[r2SCAN] filled skutterudite PrFe4Sb12, (111) face, top layer a half layer of Fe, then 3 Sb: work function = 4.28 eV
[r2SCAN] Y4GeS3 (I4/mmm), (101) face, top layer a half layer of YS, then YS and YGe: work function = 2.35 eV
[r2SCAN] ordered Hf0.8Ti0.2C (I4/m), (110) face, top layer HfC, then TiC: work function = 3.69 eV
[r2SCAN] PaC2 (I4/mmm), (101) surface, ending in Pa over C: work function = 3.31 eV
[r2SCAN] Sc5Bi3S (P6_3/mcm), (0001) face, top layer a half layer of Sc2S, then Sc3Bi3: work function = 3.11 eV
[r2SCAN] YCr4C4 (I4/m), (001) face, top layer YCr4C4, then YCr4C4: work function = 3.83 eV
[r2SCAN] MnFe3Si4 (R3), (11-20) face, top layer Si, then MnSi: work function = 4.94 eV
[r2SCAN] UFe4P12 (Im-3), (110) surface, ending in 2 P over Fe2P2: work function = 5.01 eV